{"compound": "a-InGaZnO₄ model prepared by cooling at 270 K/ps", "system": "O atom (bonded to 1 Ga and 2 Zn at 1.86 to 1.99 Å), defect-free, quenched sample 3", "method": "LAK on r²SCAN geometries", "remark": "such values missed their lab check; a learned potential made the glass", "¹⁷O QCC (C_Q) [MHz]": 4.54}
{"compound": "a-In₂O₃", "system": "O atom (bonded to 4 In at 2.15 to 2.60 Å), defect-free, quenched sample 1", "method": "LAK on r²SCAN geometries", "remark": "such values missed their lab check; a learned potential made the glass", "¹⁷O QCC (C_Q) [MHz]": 3.13}
{"compound": "amorphous oxide with a metal composition of In:Ga:Zn = 3:1:1", "system": "O atom (bonded to 3 In and 1 Ga; 2.49 Å from the defect) at an O vacancy (charge +2; the missing O was bonded to 3 In; nearest metals In at 2.2 Å, In at 2.2 Å, In at 2.7 Å, In at 3.4 Å and In at 3.6 Å)", "method": "HSE06 on r²SCAN geometries", "remark": "such values missed their lab check; a learned potential made the glass; includes a lasting rearrangement of the glass", "¹⁷O QCC (C_Q) [MHz]": -1.73}
{"compound": "amorphous oxide with a metal composition of In:Ga:Zn = 4:2:3", "system": "O atom (bonded to 3 In at 2.06 to 2.25 Å), defect-free, quenched sample 5", "method": "r²SCAN with semicore states", "remark": "such values missed their lab check; a learned potential made the glass", "¹⁷O QCC (C_Q) [MHz]": -3.19}